## Hf2RuGe2 (P4/mbm)
r2SCAN+SOC results
D(E) averaged from about 0.4 eV below to about 0.4 eV above EF: 0.352 states/eV per atom

## Ta3Nb2Mo2P7 (P3m1), zirconium incorporated on the niobium sublattice (site 2 of 2), 1 in every 6 substituted
DFT-HSE06 results
substitution energy: -0.22 eV

## ZrPt7Si2 (I4/mmm)
optB88-vdW results
D(E) averaged from about 0.2 eV below to about 0.2 eV above EF: 0.222 states/eV per atom

## CsCuF3 (P4/mbm)
DFT-PBEsol results
remark: doubtful
lowest zone-center optical phonon frequency (negative if imaginary): 25.18 cm⁻¹